Calculated properties

SCAN gives silicon carbide (P6<sub>3</sub>/mmc, #194) (remark: doubtful: it includes the strain energy of another functional's geometry) a total energy with respect to the P3m1 structure of 846.0 meV per atom.